Calculated properties

compound  symmetry  theory  result
ScCl2Br  C2/m  HSE06+D3  mean interatomic distance between scandium and its 6 nearest neighbouring atoms 2.543 Å
Sc3SbGa4O12  P2  HSE06 hybrid DFT  mean interatomic distance between scandium and its 6 nearest neighbouring atoms 2.156 Å; mean interatomic distance between antimony and its 6 nearest neighbouring atoms 2.308 Å